At the r²SCAN+rVV10 level, F1 K2 Rb1 Se1 (space group No. 123) shows a principal EFG component V_zz at the Rb site of -4.34 ×10²¹ V/m², a η_Q(Rb) of 0.00, a Rb NQCC (absolute value) of 14.0 MHz, a highest nuclear quadrupole resonance frequency of rubidium of 7.01 MHz, a principal EFG component V_zz at the K site of -2.71 ×10²¹ V/m² and a η_Q(K) of 0.08.
According to r²SCAN+rVV10, Ba4 P2 Se1 (space group No. 141) has an energy separation between the two highest valence bands of 0.27 eV.
At the r2SCAN meta-GGA level, Cu2 La1 Zn1 (space group No. 194) shows a Re(ε) at 633 nm of -11 and an imaginary dielectric function ε_2(633 nm) of 13.
According to r²SCAN+rVV10 shifted to the HSE06 gap, Se2 Sr3 Te1 (space group No. 164) has a calculated absorption onset energy minus bandgap of 0.65 eV, a photon energy at which the direct absorption coefficient reaches 10 μm⁻¹ of 3.56 eV, a 589 nm absorption coefficient due to k-conserving transitions of 0.00 per μm and a photovoltaic efficiency limit of a 0.5 μm film from direct optical transitions of 2.2 %.
According to r2SCAN meta-GGA, Al1 Fe1 Hf4 (space group No. 124) has a Re(ε) at 633 nm of -0.56 and an imaginary dielectric function ε_2(633 nm) of 16.
According to r2SCAN meta-GGA, Ni1 Si3 (space group No. 11) has a Re(ε) at 633 nm of 7.8 and an imaginary dielectric function ε_2(633 nm) of 23.
According to r²SCAN+rVV10 shifted to the HSE06 gap, Ac2 Hf1 Rb2 S6 (space group No. 12) has a long-wavelength index of refraction of 2.13, an optical dielectric constant of 4.55, a real part of the complex refractive index at 589 nm of 2.24, a zero-frequency electronic birefringence Δn(0) of 0.141, a 589 nm birefringence of 0.178 and an Abbe number V_d of 14.
At the r2SCAN meta-GGA level, Al3 Ir1 Sc2 (space group No. 194) shows an E_f of -0.9 eV per atom.